Calculated properties

According to PET-OMat-S (machine-learned potential), Zr5Hf2N7 in C2/m, #12 (C2/m ordering, 48% unlike pairs) has a volume per atom of 12.0 Å³/atom.
At the SevenNet-0 (machine-learned potential) level, RuTiPb2O6 in I4/m, #87 ([001] axis strained uniaxially by +0.8%) shows a volume per atom of 12.6 Å³/atom.